Calculated properties

Formula; Symmetry; Case; Theory; Remark; Result
Cd4Zn3S6Se; R3m; +1% biaxial strain in (0001), no Poisson relaxation; Stillinger-Weber (force field); -; "energy relative to the unstrained cell 2.506 meV/atom; mean in-plane stress, positive in tension 1.726 GPa"
ordered CdGeAs0.5P1.5; C2; under uniaxial strain of +1% in the [100] direction; DFT-PBEsol; -; "energy relative to the unstrained cell 0.538 meV/atom; uniaxial stress, positive in tension 0.760 GPa"
CsRbSn2F6; Amm2; -; DFT-r2SCAN; -; volume 23 Å³ per atom
cubic TiS2; Fd-3m; -; GFN1-xTB (tight binding); without LO-TO splitting; highest zone-center phonon frequency 334 cm⁻¹
ordered In0.5AlGa0.5NSb; Pm; -; r2SCAN+D3(BJ)+SOC; -; volume 19 Å³ per atom
elpasolite-type NaK2GaF6; -; -; MS1; -; formation energy -2.8 eV per atom
TaIr5; Cmmm; +0.75% biaxial strain in the (001) plane; LDA (VWN); -; density of states within about 0.2 eV of the Fermi level 0.631 states/eV per atom
CoCr2SnO6; R3; -; DFT-r2SCAN; -; formation energy -2.0 eV per atom